| crystal | space group | case | theory | remark | result |
|---|---|---|---|---|---|
| Fe3Co6Ni2Pd4 | P1 | - | DFT (PBEsol) | - | formation energy 0.09 eV per atom |
| CoNi3Si8 | Cmmm | +1.5% biaxial strain in the (010) plane | vdW-DF | - | density of states within about 0.4 eV of the Fermi level 0.257 states/eV per atom; energy relative to the unstrained cell 2.753 meV/atom; mean in-plane stress, positive in tension 2.048 GPa |
| Cd2OSe | P4/nmm | - | HSE06 hybrid DFT | - | computed band gap 0.52 eV |
| Ba2PbS3 | P-3m1 | - | PBEsol+D3(BJ) | - | lowest optical phonon at the zone centre (negative if imaginary) 53.00 cm⁻¹ |
| TeAsI | P21/m | biaxial ε∥ = -1.2%, (100) plane | rev-vdW-DF2 | - | computed band gap 0.89 eV |
| CsKP3 | Fmmm | - | HSE06 hybrid DFT | - | computed band gap 1.34 eV |
| MnRh5Cu2 | I4/mmm | +0.8% biaxial strain in the (100) plane | PET-OMat-S (machine-learned potential) | - | volume 13.5 Å³ per atom |
| LaIrFeB2 | I-4m2 | - | PBEsol+DMFT | - | largest lasting moment of a d shell in the paramagnet 0.231 μB; largest instantaneous moment of a d shell 1.727 μB; mass enhancement of the quasiparticles 1.215 |
| Rb4RuO4 | C2/m | - | MACE-MPA-0 (machine-learned potential) | - | formation energy -1.30 eV per atom |
| Na2LiAg3C6 | R32 | - | AM05 | doubtful: it includes the strain energy of another functional's geometry | formation energy 0.48 eV per atom |
| GaAlBSb3 | Cm | - | PET-OMAD-S (machine-learned potential) | - | bulk modulus 61 GPa |
| AgCd2AlSe4 | Fmm2 | - | HSE12 | - | computed band gap 2.16 eV |
| La2Co2Si | R-3m | - | DFT (PBEsol) | - | volume 22.6 Å³ per atom |
| Na2VS2F | C2/m | [010], [100] shear strain component = +3.38% | DFT (PBEsol) | - | density of states within about 0.4 eV of the Fermi level 0.435 states/eV per atom; energy relative to the unstrained cell 2.098 meV/atom; shear stress 1.272 GPa |
| AuPd2CoSn2 | P3m1 | - | PET-OMat-S (machine-learned potential) | - | bulk modulus 123 GPa |
| HfZr2Pt4Bi4 | Ama2 | - | DFT (PBEsol) | - | energy relative to the I-42m order 4.346 meV/atom |